{"formula": "low-density non-crystalline InGaZnO4 (mass density 5.53 g/cm³)", "case": "O atom (neighbours Ga at 1.83 Å (which has 4 O), In at 2.14 Å (6 O), Zn at 2.15 Å (4 O), In at 2.59 Å (5 O)), sample 7, generated by quenching, no defect introduced", "xc": "DFT (r2SCAN)", "remark": "not checked against measurements; a learned potential made the glass", "O 1s binding energy shift in the initial-state approximation, relative to the O mean in the pristine film [eV]": 0.23}